DFT results

crystal	space group	case	theory	electron v_avg from x = 0 to 50 nm under an applied field of 100 kV/cm [10⁷ cm/s]	Monte Carlo electron mobility along the field [cm² V⁻¹ s⁻¹]
MgCdS2	P-4m2	bands: hse06, direction: fastest, kelvin: 300, field: 100, length: 50	ensemble Monte Carlo (on r²SCAN's valleys corrected by HSE06)	1.61	300